First-principles data

Q: What does WC give for Sn3As2 (Pn-3m, cubic) (under 1.5 GPa) (remark: doubtful: the k-mesh, or the interpolation on it, may be too coarse)?
A: The DOS near EF (about ±0.2 eV) is 0.282 states/eV per atom.